First-principles data

Within rVV10, Pt2B(010) surface [Fddd] (10.7-Å-thick slab) is found to have a vacuum work function of 5.54 eV.
Within HSE12, MgGa(11-20) surface [P-6m2] (4.7-Å-thick slab) (remark: doubtful) is found to have a vacuum work function of 3.98 eV.
Within HSE, WMo2O6(100) surface [P42/mnm] (9.8-Å-thick slab) is found to have a vacuum work function of 6.30 eV.
Within TM, SrMgPtGa2(100) surface [Imm2] (8.7-Å-thick slab) is found to have a vacuum work function of 3.63 eV.
Within HISS, Mg4Rh3Cu(100) surface [I4/mmm] (10.9-Å-thick slab) is found to have a vacuum work function of 4.08 eV.
Within GGA-PBEsol, a film, in (110) orientation, of FePd2Zn (~8 Å thick) is found to have a vacuum work function of 4.72 eV.
VWSn(101) surface [I4/mmm] (9.4-Å-thick slab) was studied in HSE, where its vacuum work function equals 3.79 eV.
Y2ZrRh3(10-10) surface [P-3m1] (8.2-Å-thick slab) was studied in r²SCAN, where its vacuum work function equals 2.92 eV.
Sc5GaTe4(110) surface [I4/m] (12.9-Å-thick slab) was studied in HSE, where its vacuum work function equals 3.20 eV.
Within GGA-PBEsol, Mg6Pd2Cu(11-20) surface [P-3m1] (9.1-Å-thick slab) is found to have a vacuum work function of 3.90 eV.
Within HSE, TiNi4Al5(101) surface [P4/mmm] (11.2-Å-thick slab) is found to have a vacuum work function of 4.34 eV.
Within r2SCAN+rVV10, Rh3Co4(11-20) surface [R-3m] (3.9-Å-thick slab) is found to have a vacuum work function of 4.48 eV.
Within HISS, VRh2Ga(100) surface [I4/mmm] (5.9-Å-thick slab) (remark: doubtful) is found to have a vacuum work function of 4.33 eV.
IrP2(010) surface [P21/c] (14.5-Å-thick slab) was studied in rev-vdW-DF2, where its vacuum work function equals 5.26 eV.
SrAu3Sn3(010) surface [Pmmn] (11.2-Å-thick slab) was studied in r2SCAN+SOC, where its vacuum work function equals 4.05 eV.
Within GGA-PBEsol, Ca2RhN2(001) surface [I4/mmm] (12.2-Å-thick slab) is found to have a vacuum work function of 2.67 eV.
Within HSE, the (11-20) surface of ZrAgAl [P63/mmc] (4.5 Å film) is found to have a vacuum work function of 4.28 eV.
Mg3Pd4Al2(11-20) surface [P-3m1] (8.7-Å-thick slab) was studied in GGA-PBEsol, where its vacuum work function equals 4.21 eV.
LaYO2(11-20) surface [R-3m] (13.4-Å-thick slab) was studied in HSE, where its vacuum work function equals 2.28 eV.
Within r2SCAN+rVV10, Sr6Pt2Au(11-20) surface [P-31m] (11.1-Å-thick slab) is found to have a vacuum work function of 2.68 eV.
BaScSn(100) surface [P4/nmm] (12.4-Å-thick slab) was studied in r2SCAN+rVV10, where its vacuum work function equals 3.03 eV.
Sc5GeS4(100) surface [I4/m] (8.2-Å-thick slab) was studied in optB86b-vdW, where its vacuum work function equals 3.31 eV.
Within GAM, a titanium atom occupying a hafnium lattice site (12-fold site) in a sheet of HfSTe (1/12 substitution) is found to have a vacuum work function of 4.86 eV.
Within r²SCAN, Mn2Fe(001) surface [C2/c] (7.8-Å-thick slab) is found to have a vacuum work function of 5.02 eV.